Simulation summary

crystal, system, method, remark, result
clean W(110), "reaction HfCp2Me2 → Hf(C5H5)2Me* + Me* (HfCp2Me2 = bis(cyclopentadienyl)dimethylhafnium) at a full inhibitor layer of trimethoxy(propyl)silane (bound by Si(nPr)(OMe)3 → SiC5H13O2* + CH2O* + ½ H2; 2.0 per nm²), less one molecule per cell,, supercell area of 1.48 nm²", rev-vdW-DF2//r2SCAN+rVV10, not checked against measurements; the reference layer relaxed to a lower form, energy of the adsorbed products relative to the separated reactants -0.75 eV
surface reaction BF(ads) → B(ads) + F(ads) on Mo(321), -, harmonic transition-state theory on RPBE//rev-vdW-DF2, -, "log10 k_f(200 °C) in s⁻¹ 5.4; log10 k_f(300 °C) in s⁻¹ 6.6; log10 k_f(400 °C) in s⁻¹ 7.5; common logarithm of the rate constant of the back reaction in s⁻¹ per site, at 300 °C and unit coverages 3.1"
"P42/nmc ZrO₂ containing 6.25 cation% Gd, 6.25 cation% Sc and compensating vacancies on 3.12% of O sites", "relaxed lattice parameters and positions (zero stress), one Zr₂₈Gd₂Sc₂O₆₂ SQS, no configurational averaging", r2SCAN+rVV10, this method missed its lab check, direction-averaged clamped-strain static permittivity 34.2; smallest principal component of the clamped static dielectric tensor 26.7; second-largest principal static permittivity at constant strain 31.2; highest principal static k value at fixed strain 44.9
zinc-blende GeSi, "P_{Si}, ordered host, 1×10²⁰ defects per cm³ in charge state +1, excluding free-carrier scattering", r2SCAN + T-matrix and Boltzmann transport, "this method missed its lab check on dopants that give free carriers; the real, disordered material conducts heat much less well", κ_lat at 300 K with boundary scattering (L = 20 nm) 9.95 W m-1 K-1; κ_lat at 300 K with boundary scattering (L = 100 nm) 27.1 W m-1 K-1; κ_lat at 300 K with boundary scattering (L = 1000 nm) 65.4 W m-1 K-1